DFT results

(001)-oriented orthorhombic nickel monosilicide surface (Pnma, #62), 5.5-Å-thick slab
functional: GGA-PBE
surface energy γ: 1.84 J m⁻²

(100)-oriented PbRuO4 surface (P-421m, #113), 9.5-Å-thick slab
functional: GGA-PBE
surface energy γ: 0.18 J m⁻²

matlockite (PbFCl) (P4/nmm, #129), (100) facet, 8.1-Å-thick slab
functional: PET-MAD-S 1.6 (machine-learned potential)
surface energy γ: 0.33 J m⁻²

silver copper sulfide (AgCuS) (Pnma, #62), (010) facet, 5.9-Å-thick slab
functional: PET-OMAD-S (machine-learned potential)
surface energy γ: 0.34 J m⁻²

disodium sulfide (Na2S) (Fm-3m, #225), (110) facet, 11.3-Å-thick slab
functional: GGA-PBE
remark: doubtful: it includes the strain energy of another functional's geometry
surface energy γ: 0.40 J m⁻²

LaNiSnH2 (P63/mmc), (11-20) surface, 8.9 Å film
functional: GGA-PBE
surface energy γ: 1.08 J m⁻²

Hf2ZrTa3N6 (P-62m), (10-10) surface, 13.7 Å film
functional: GGA-PBE
surface energy γ: 2.35 J m⁻²

In4GaSb5 (R3m), (11-20) surface, 9.1 Å film
functional: PET-OMAD-S (machine-learned potential)
surface energy γ: 0.42 J m⁻²